Simulation summary

At the r²SCAN+rVV10 level, the reaction Ru(dmbd)(CO)3 → Ru(dmbd)(CO)2* + CO* (Ru(dmbd)(CO)3 = tricarbonyl(2,3-dimethylbutadiene)ruthenium) at a full inhibitor layer of 3-hexyne (bound by hexyne → C6H9* + ½ H2; 3.2 per nm²) on pristine Ru(0001) (supercell area of 1.57 nm²) shows a TS Ru···C distance, shorter reacting contact of 2.94 Å and a reacting Ru-C distance at the transition state (longer of two) of 3.17 Å.